{"compound": "AlCuNiTi", "space_group": "P6̄m2", "system": "same cell size and shape as ZrNiCuAl", "method": "HSE06 hybrid DFT", "density of states within about 0.2 eV of the Fermi energy [states/eV per atom]": 0.565}
{"compound": "SnAuCu", "space_group": "I4/mmm", "system": "+3% strain applied along the [110] axis", "method": "DFT (PBEsol)", "density of states within about 0.2 eV of the Fermi energy [states/eV per atom]": 0.300, "E(ε) − E(0) [meV per atom]": 3.454, "uniaxial stress (+ tensile, − compressive) [GPa]": 1.900}
{"compound": "Heusler AlRu₂Nb", "system": "+0.5% strain applied along the [111] axis", "method": "r2SCAN+rVV10", "density of states within about 0.2 eV of the Fermi energy [states/eV per atom]": 0.046, "E(ε) − E(0) [meV per atom]": 0.324, "uniaxial stress (+ tensile, − compressive) [GPa]": 1.648}
{"compound": "GaIr₂Mg", "space_group": "Fm3̄m", "method": "r2SCAN meta-GGA", "density of states within about 0.2 eV of the Fermi energy [states/eV per atom]": 0.239, "mean Fermi velocity ⟨v_F⟩ [10⁵ m/s]": 10.46}